Calculated properties

Calculations on Ba25Ra7O32 (Pm-3m) with r²SCAN yield a formation energy of -2.70 eV/atom.

With HSE, we obtain for Cu2MgGeO4 (C2/c) a computed energy gap of 2.64 eV.